Simulation summary

- rhombohedral Mg2Cu3S4Te (space group R3m), uniaxial strain ε = -1.5% along [0001]: rVV10 calculated band gap 0.00 eV
- monoclinic La2CoRh2Ni (space group C2/m), uniaxial strain ε = +0.8% along [010]: DFT (LDA) density of states within about 0.2 eV of the Fermi level 0.814 states/eV per atom
- trigonal HgZn5Se2Te4 (space group P3m1): PET-OMAD-S (machine-learned potential) energy of formation -0.41 eV/atom
- orthorhombic Hf2PbGeO8 (space group Cmm2), keeping the Hf2SnGeO8 lattice: HSE03 calculated smallest direct gap 3.037 eV
- tetragonal Ba4Hf3O10 (space group I4/mmm), +1.5% shear deformation between [100] and [001]: DFT-HSE06 mean distance to the nearest neighbour 2.248 Å, shortest distance from O to its first shell of neighbours 2.072 Å, longest distance from O to its first shell of neighbours 2.114 Å
- triclinic AgInP2Se5S (space group P1): HSE06+D3 calculated smallest direct gap 2.010 eV
- TlInS (space group Cmcm), -2.4% biaxial strain in the (001) plane: DFT-PBEsol density of states within about 0.2 eV of the Fermi level 0.198 states/eV per atom, energy relative to the unstrained cell 8.785 meV/atom, mean in-plane stress, positive in tension -2.402 GPa
- Sc2Si2Se7 (space group C2/m): MACE-MPA-0 (machine-learned potential) energy of formation -0.80 eV/atom
- tetragonal In4PAsSb2 (space group P-42m): SG4 volume 30.4 Å³/atom
- cubic PdTe2 (space group Pa-3): DFT-r2SCAN shear modulus (Hill average) 22.84 GPa, Young's modulus (Hill average) 62.35 GPa, elastic constant C11 107.7 GPa, elastic constant C12 61.56 GPa, elastic constant C44 22.68 GPa, Poisson's ratio (Hill average) 0.365
- tetragonal Nb2Mo2VCr3C4 (space group I4mm): SevenNet-0 (machine-learned potential) bulk modulus 279 GPa
- orthorhombic Pt2IrGe (space group Fmmm): DFT-PBEsol energy of formation -0.23 eV/atom